Calculated properties

Crystal & Symmetry & System & Theory & Ionization energy [eV] \\
\hline
MgIn2N2 & R-3m & (10-14) surface & r²SCAN & 4.07 \\
monoclinic ordered Bi2Te0.5Se2.5 & P2/m, No. 10 & (001) surface plane & r2SCAN+rVV10 & 5.88 \\